Simulation summary

MACE-MPA-0 (machine-learned potential) predicts that trigonal Pb₃HfZrSnO₉ in P3m1 has a single-crystal elastic constant C44 of 47.84 GPa. r2SCAN+rVV10 gives monoclinic InGa₃As₄ in Cc a theoretical E_g of 0.53 eV. Experimentally, In0.25Ga0.75As (alloy, F-43m) has a band gap of 1.18 eV (film, strained on GaAs, optical measurement). PBEsol predicts that indium nitride (InN) (biaxially strained by +0.5% in the (112̄0) plane) has a strain energy of 0.455 meV per atom and an average in-plane normal stress (+ tensile, − compressive) of 1.075 GPa. PBEsol predicts that rhombohedral PbZn₄Se₅ in R3m has a theoretical E_g of 0.60 eV. CHGNet 0.3.0 (machine-learned potential) gives LuFeCrO4 in R3m (+2.4% uniaxial strain along [0001]) a mean atomic volume of 12.8 Å³/atom. MACE-MPA-0 (machine-learned potential) gives tetragonal La₂RuAlO₆ in I4/m (biaxially strained by +0.75% in the (001) plane) a mean atomic volume of 12.0 Å³/atom. PET-OMAD-S (machine-learned potential) gives In2SbBi in R3m (+1.6% biaxial strain in the (0001) plane, other dimensions held) a strain energy of 5.192 meV per atom and an average in-plane normal stress (+ tensile, − compressive) of 1.421 GPa. LDA predicts that trigonal CdAl₂SnO₆ in P3̄m1 (biaxially strained by +1.5% in the (0001) plane) has a mean atomic volume of 11.0 Å³/atom.